Simulation summary

Task: estimate the PET-MAD-S 1.6 (machine-learned potential) result for tetragonal In<sub>3</sub>NaAs<sub>2</sub>S<sub>2</sub> (P-4m2, No. 115).
Answer: lowest optical phonon at the zone centre (negative if imaginary) 43.37 cm⁻¹

Task: estimate the PBEsol result for orthorhombic BiNbO<sub>4</sub> (bismuth niobate) (Cmc2<sub>1</sub>, No. 36).
Answer: lowest optical phonon at the zone centre (negative if imaginary) -85.13 cm⁻¹, mean electronic relative permittivity 6.645 and long-wavelength refractive index (mean over directions) 2.578

Task: estimate the HSE06 result for ZrTa2SiC4 (P3m1).
Answer: lowest optical phonon at the zone centre (negative if imaginary) 65.79 cm⁻¹

Task: estimate the rVV10 result for trigonal Ga<sub>5</sub>B<sub>3</sub>N<sub>7</sub>P (P3m1, No. 156).
Answer: lowest optical phonon at the zone centre (negative if imaginary) 29.91 cm⁻¹

Task: estimate the MACE-MPA-0 (machine-learned potential) result for monoclinic Hg<sub>3</sub>Pb<sub>3</sub>SeTe<sub>5</sub> (Cm, No. 8).
Answer: lowest optical phonon at the zone centre (negative if imaginary) 15.81 cm⁻¹

Task: estimate the Stillinger-Weber (force field) result for Hg6S2SeTe3 (P3m1).
Answer: lowest optical phonon at the zone centre (negative if imaginary) 20.53 cm⁻¹

Task: estimate the PBEsol result for rhombohedral GaBN<sub>2</sub> (R3m, No. 160).
Answer: lowest optical phonon at the zone centre (negative if imaginary) 107.4 cm⁻¹

Q: What does MACE-MPA-0 (machine-learned potential) give for orthorhombic V<sub>5</sub>Hf (Cmmm, No. 65)?
A: The lowest optical phonon at the zone centre (negative if imaginary) is 93.39 cm⁻¹.

Task: estimate the PBEsol result for orthorhombic SnGaIrCa (Cmc2<sub>1</sub>, No. 36).
Answer: lowest optical phonon at the zone centre (negative if imaginary) 80.23 cm⁻¹

Q: What does PBEsol give for orthorhombic Ti<sub>2</sub>N<sub>2</sub>S (Cmc2<sub>1</sub>, No. 36)?
A: The lowest optical phonon at the zone centre (negative if imaginary) is 64.97 cm⁻¹, the mean electronic relative permittivity is 8.050 and the long-wavelength refractive index (mean over directions) is 2.837.

Q: What does PBEsol give for Sn2Cd2Se3Te (C2/m)?
A: The lowest optical phonon at the zone centre (negative if imaginary) is 50.68 cm⁻¹.

Q: What does PET-MAD-S 1.6 (machine-learned potential) give for TaAsS (Immm)?
A: The lowest optical phonon at the zone centre (negative if imaginary) is 93.93 cm⁻¹.

Task: estimate the LDA result for CO2-III (Cmce).
Answer: lowest optical phonon at the zone centre (negative if imaginary) 78.98 cm⁻¹

Q: What does HSE06 give for trigonal Cu<sub>3</sub>ScP<sub>2</sub> (P-3m1, No. 164)?
A: The lowest optical phonon at the zone centre (negative if imaginary) is 65.37 cm⁻¹.

Q: What does PET-OMAD-S (machine-learned potential) give for rhombohedral Al<sub>4</sub>GaAsSb<sub>4</sub> (R3m, No. 160)?
A: The lowest optical phonon at the zone centre (negative if imaginary) is 37.26 cm⁻¹.

Q: What does SevenNet-0+D3(BJ) (machine-learned potential) give for trigonal CaBa<sub>2</sub>Se<sub>3</sub> (P-3m1, No. 164)?
A: The lowest optical phonon at the zone centre (negative if imaginary) is 56.82 cm⁻¹.

Q: What does PET-MAD-S 1.6 (machine-learned potential) give for trigonal Al<sub>2</sub>Pd<sub>4</sub>Mg<sub>3</sub> (P-3m1, No. 164)?
A: The lowest optical phonon at the zone centre (negative if imaginary) is 78.73 cm⁻¹.

Q: What does PET-OMat-S (machine-learned potential) give for tetragonal Ga<sub>5</sub>FeZr (P4/mmm, No. 123)?
A: The lowest optical phonon at the zone centre (negative if imaginary) is 92.22 cm⁻¹.

Task: estimate the PBEsol result for TiPt2Al (P4/mmm).
Answer: lowest optical phonon at the zone centre (negative if imaginary) 79.20 cm⁻¹

Q: What does PET-OMat-S (machine-learned potential) give for Ti2Ir2Co2ZnGa (P-4m2)?
A: The lowest optical phonon at the zone centre (negative if imaginary) is 92.95 cm⁻¹.

Q: What does MACE-MPA-0 (machine-learned potential) give for tetragonal GaLaOSe<sub>2</sub> (P4/nmm, No. 129)?
A: The lowest optical phonon at the zone centre (negative if imaginary) is -133.8 cm⁻¹.

Task: estimate the MACE-MPA-0 (machine-learned potential) result for CsRbH2Cl4 (I422).
Answer: lowest optical phonon at the zone centre (negative if imaginary) 32.44 cm⁻¹

Q: What does GFN1-xTB (tight binding) give for rhombohedral SnSi<sub>4</sub>C<sub>5</sub> (R3m, No. 160)?
A: The lowest optical phonon at the zone centre (negative if imaginary) is 88.37 cm⁻¹.

Q: What does PBEsol give for Rb2LiPF6 (Fm-3m)?
A: The lowest optical phonon at the zone centre (negative if imaginary) is -232.2 cm⁻¹, the mean electronic relative permittivity is 2.620, the long-wavelength refractive index (mean over directions) is 1.619 and the birefringence (extraordinary less ordinary index) is 0.000.

Q: What does PBEsol give for SrPd3Cu2 (P6/mmm)?
A: The lowest optical phonon at the zone centre (negative if imaginary) is 63.64 cm⁻¹, the reflectance at 589 nm is 60.83 %, the refractive index at 589 nm is 2.736, the extinction coefficient at 589 nm is 3.739 and the extinction coefficient at 193 nm is 1.366.

Task: estimate the SevenNet-l3i5 (machine-learned potential) result for orthorhombic CaSrAsN (Cmcm, No. 63).
Answer: lowest optical phonon at the zone centre (negative if imaginary) -66.55 cm⁻¹

Q: What does PET-OMAD-S+D3(BJ) (machine-learned potential) give for triclinic ZnCd<sub>2</sub>MgSe<sub>4</sub> (P1, No. 1)?
A: The lowest optical phonon at the zone centre (negative if imaginary) is 32.94 cm⁻¹.

Task: estimate the PBEsol result for orthorhombic Cd<sub>2</sub>AgMgTe<sub>4</sub> (Ama2, No. 40).
Answer: lowest optical phonon at the zone centre (negative if imaginary) 25.65 cm⁻¹

Task: estimate the r2SCAN result for cubic Co<sub>5</sub>Zr (F-43m, No. 216).
Answer: lowest optical phonon at the zone centre (negative if imaginary) 134.7 cm⁻¹

Q: What does MACE-MPA-0 (machine-learned potential) give for tetragonal MgPt<sub>3</sub> (I4/mmm, No. 139)?
A: The lowest optical phonon at the zone centre (negative if imaginary) is 76.38 cm⁻¹.

Q: What does PET-MAD-S 1.6 (machine-learned potential) give for Ti7NbS8 (P-6m2)?
A: The lowest optical phonon at the zone centre (negative if imaginary) is 149.2 cm⁻¹.

Task: estimate the PET-OMat-S (machine-learned potential) result for beta′-CdAg (biaxially strained by +0.75% in the (001) plane).
Answer: lowest optical phonon at the zone centre (negative if imaginary) 119.1 cm⁻¹